NaMn₂Te₃ (space group P3̄m1, #164) by r²SCAN → shear elastic modulus 21 GPa, E 53 GPa